Computed values

* CdNi2AuN in P4/mmm, #123: PET-OMat-S (machine-learned potential) K0 140 GPa
* CaIn2O4 in P2_1/m, #11: hybrid DFT (HSE06) K0 105 GPa
* MgScPtAg in F-43m, #216: PET-OMAD-S (machine-learned potential) K0 107 GPa
* BeCuP in R-3m, #166: DFT-PBEsol K0 127 GPa